DFT results

clean amorphous InGaZnO4, surface O atom (bonded to Ga and 2 In; 2.9 Å below the adsorbate-free surface's top heavy atom) beside reacted (3-dimethylaminopropyl)dimethylindium (split into C6H15InN (on O) and CH3 (on In)), coverage 0.86 per nm²
functional: r2SCAN ΔSCF on r2SCAN+rVV10 geometries
remark: its lab check passed, but had no case like this; one small patch, and a learned potential made the glass; other products may be lower
O 1s BE (vs. E_vac of the adsorbate-free surface, one-point calibration to experiment): 535.84 eV
ΔBE(O 1s) vs. the substrate peak: -0.20 eV
initial-state contribution to the substrate-referenced oxygen 1s binding-energy shift: 0.01 eV
relaxation contribution to the O 1s chemical shift with respect to the substrate peak: -0.21 eV